With HSE06, as a correction to r2SCAN, we obtain for a Hf1 Mg1 O8 Ta2(010) slab (C2/c, No. 15) (against: SiC) an ionisation energy by HSE06 of 8.43 eV and an electron affinity by HSE06 of 2.51 eV.